compound & space group & system & functional & remark & result \\
\hline
rhombohedral AlFe$_2$Pd$_2$ & R$\bar{3}$m & constrained to the Fe$_2$Co$_2$Al lattice & DFT (PBEsol) & - & calculated band gap 0.00 eV \\
cubic P$_3$SSc$_4$ & Pm$\bar{3}$m & - & DFT (PBEsol) & - & near-Fermi-level density of states (DOS, window half-width ≈ 0.4 eV) 0.227 states/eV per atom; polycrystalline shear modulus in the Voigt-Reuss-Hill approximation 71.83 GPa; VRH-averaged elastic modulus E 176.2 GPa; maximum phonon frequency at Γ (simulation cell) 344.0 cm-1; excess enthalpy over a mechanical mixture of Fm$\bar{3}$m ScS and Fm$\bar{3}$m ScP -52.05 meV/atom; ν$_H$ 0.227 \\
rhombohedral Ge$_3$Si$_2$ & R$\bar{3}$m & - & TM & doubtful: it includes the strain energy of another functional's geometry & heat of formation 0.02 eV per atom \\
W2MoS6 & Cm & +2.4% biaxial strain in the (001) plane & r²SCAN+D3(BJ) & - & a 12.79 Å; lattice constant b 3.247 Å; cell parameter along the c axis 9.604 Å; ρ 6.484 g cm⁻³; average nearest-neighbor distance 2.396 Å; minimum first-shell coordination distance d$_{min}$ of S 2.388 Å \\
trigonal AlIn$_5$P$_6$ & P3m1 & - & DFT (PBEsol) & doubtful & static dielectric constant 12.9 \\
TiGeO4 & I-4m2 & - & HISS & - & calculated minimum direct energy gap 5.221 eV \\
rhombohedral BeHg$_3$S$_3$Te & R3m & - & HSE06 hybrid DFT & - & calculated band gap 1.21 eV \\
SrMg2S3 & P-3m1 & - & PET-MAD-S 1.6 (machine-learned potential) & - & compression modulus 68 GPa \\
orthorhombic C$_2$NV$_3$ & Immm & - & HSE06 hybrid DFT & - & near-Fermi-level density of states (DOS, window half-width ≈ 0.2 eV) 0.423 states/eV per atom \\
tetragonal AsCaMn & P4/nmm & constrained to the BaMnAs lattice & rVV10 & - & near-Fermi-level density of states (DOS, window half-width ≈ 0.2 eV) 0.472 states/eV per atom; degree of spin polarisation around E$_F$ -31.62 %; maximum local spin moment 2.052 μB \\
trigonal CdCl$_6$CsSc & P312 & - & PET-MAD-S 1.6 (machine-learned potential) & - & compression modulus 18 GPa \\
triclinic CdSSe$_2$TeZn$_3$ & P1 & ε_[001] = +1.6%, uniaxial & r2SCAN meta-GGA & - & average volume per atom 24.8 A^3/atom \\
tetragonal CuGeIn$_2$Sr & I4mm & - & MS2 & doubtful: it includes the strain energy of another functional's geometry & heat of formation -0.37 eV per atom \\
triclinic Bi$_7$O$_{12}$Sb & P1 & - & DFT-LDA & - & electron effective mass 0.62 m0 \\
monoclinic HfN$_6$Ti$_3$Zr$_2$ & C2/m & - & WC & - & near-Fermi-level density of states (DOS, window half-width ≈ 0.4 eV) 0.395 states/eV per atom \\
trigonal Ag$_2$LaP$_2$Sr & P$\bar{3}$m1 & - & PET-OMAD-S (machine-learned potential) & - & C44 38.57 GPa; ν$_H$ 0.251; polycrystalline P-wave velocity 4.416 km/s; isotropic aggregate V$_S$ 2.545 km/s; elastic Debye temperature θ$_D$ 299.1 K \\
tetragonal Cu$_2$MgSe$_4$Si & I$\bar{4}$2m & - & r²SCAN+rVV10 & - & heat of formation -0.63 eV per atom \\
rhombohedral BaH$_2$Pt & R$\bar{3}$m & - & DFT (PBEsol) & doubtful: it relaxed to a cell whose proportions differ from the given one's by over 8% & heat of formation -0.57 eV per atom \\
monoclinic SSc$_4$Se$_3$Te$_2$ & C2 & -1% (010) biaxial strain & HSE06 hybrid DFT & - & calculated band gap 1.37 eV \\
monoclinic La$_8$SSe$_{11}$ & Pm & - & r2SCAN meta-GGA & - & heat of formation -2.37 eV per atom \\
monoclinic CClO$_2$Sn & C2/m & - & r²SCAN+rVV10 & doubtful & electron effective mass 4.08 m0 \\
hexagonal C$_2$InPdTi$_4$ & P$\bar{6}$m2 & - & r2SCAN meta-GGA & - & ρ 6.462 g cm⁻³; average nearest-neighbor distance 2.305 Å; a 3.075 Å; cell parameter along the c axis 13.71 Å; average nearest-neighbor distance at the 12-coordinate Pd site 2.915 Å \\
tetragonal Al$_4$NiSn & P4/mmm & - & HSE06 hybrid DFT & - & near-Fermi-level density of states (DOS, window half-width ≈ 0.2 eV) 0.286 states/eV per atom \\
monoclinic Au$_2$CaSSiTe$_3$ & Cm & - & PET-OMat-S (machine-learned potential) & - & average volume per atom 29.3 A^3/atom \\